* Mg3N2 (space group R-3c), holes: r²SCAN + spin-orbit coupling Seebeck coefficient S at T = 600 K and doping concentration 1e+18 cm⁻³ 737 uV/K, Seebeck coefficient S at T = 600 K and doping concentration 1e+19 cm⁻³ 540 uV/K, Seebeck coefficient S at T = 600 K and doping concentration 1e+20 cm⁻³ 347 uV/K, Seebeck coefficient S at T = 600 K and doping concentration 1e+21 cm⁻³ 184 uV/K
* Sr4BiSbO (space group I4mm, #107), electrons: r²SCAN + spin-orbit coupling max. power factor/τ (T = 300 K) 3.3 ×10¹⁰ W/(m K² s), max. power factor/τ (T = 600 K) 12 ×10¹⁰ W/(m K² s), max. power factor/τ (T = 900 K) 24 ×10¹⁰ W/(m K² s)
* GeTe (space group Pnma, #62): HSE06 + spin-orbit coupling thermoelectric power of the undoped crystal parallel to the a axis at 300 K -837 uV/K, thermoelectric power of the undoped crystal parallel to the a axis at 600 K -528 uV/K, thermoelectric power of the undoped crystal parallel to the a axis at 900 K -416 uV/K, S_b (undoped, 300 K) 610 uV/K, S_b (undoped, 600 K) 404 uV/K, S_b (undoped, 900 K) 324 uV/K
* BiInTe3 (space group P21/m, #11), electrons: r²SCAN + spin-orbit coupling (remark: The undoped crystal's own electrons and holes change the coefficient by 10 μV/K or more up to 10¹⁸ per cm³ at 300 K, up to 10¹⁹ at 600 K and up to 10²⁰ at 900 K, and the second set's often at heavier doping and lower temperature too. Those values hang on the gap, and on giving electrons and holes the same relaxation time. r2SCAN usually makes a gap too narrow. HSE06 gives these bands a gap of 0.24 eV) Seebeck coefficient S at T = 300 K and doping concentration 1e+18 cm⁻³ -164 uV/K, Seebeck coefficient S at T = 300 K and doping concentration 1e+19 cm⁻³ -196 uV/K, Seebeck coefficient S at T = 300 K and doping concentration 1e+20 cm⁻³ -62 uV/K
* ScAsS3 (space group Pnma, #62), electrons: r²SCAN + spin-orbit coupling (remark: The undoped crystal's own electrons and holes change the coefficient by 10 μV/K or more up to 10¹⁸ per cm³ at 900 K, and the second set's often at heavier doping and lower temperature too. Those values hang on the gap, and on giving electrons and holes the same relaxation time. r2SCAN usually makes a gap too narrow. HSE06 gives these bands a gap of 1.58 eV) Seebeck coefficient S at T = 900 K and doping concentration 1e+18 cm⁻³ -593 uV/K, Seebeck coefficient S at T = 900 K and doping concentration 1e+19 cm⁻³ -468 uV/K, Seebeck coefficient S at T = 900 K and doping concentration 1e+20 cm⁻³ -269 uV/K, Seebeck coefficient S at T = 900 K and doping concentration 1e+21 cm⁻³ -54 uV/K
* cubic double perovskite Ba2ZnWO6, holes: r²SCAN + spin-orbit coupling Seebeck coefficient S at T = 300 K and doping concentration 1e+18 cm⁻³ 723 uV/K, Seebeck coefficient S at T = 300 K and doping concentration 1e+19 cm⁻³ 525 uV/K, Seebeck coefficient S at T = 300 K and doping concentration 1e+20 cm⁻³ 331 uV/K, Seebeck coefficient S at T = 300 K and doping concentration 1e+21 cm⁻³ 150 uV/K
* Cu7Ag (space group P4/mmm, #123): DFT (r2SCAN) dimensionless electron–phonon coupling (EPC) strength λ 0.15, relative contribution of the three lowest phonon branches to λ 23 %, superconducting T_c 0.00 K, anisotropic superconducting transition temperature 0.00 K, phonon-enhanced Sommerfeld coefficient 6.1 mJ/(K² mol of formula units), spin-summed density of states at the Fermi energy 0.28 per eV per atom
* AgSnVO5 (space group C2/c, #15): r²SCAN + spin-orbit coupling (remark: The undoped crystal's own electrons and holes change the coefficient by 10 μV/K or more up to 10¹⁸ per cm³ at 900 K, and the second set's often at heavier doping and lower temperature too. Those values hang on the gap, and on giving electrons and holes the same relaxation time. r2SCAN usually makes a gap too narrow. HSE06 gives these bands a gap of 2.76 eV; The holes are so heavy that they may hop rather than move in bands, which the calculation assumes) intrinsic thermopower at 900 K -772 uV/K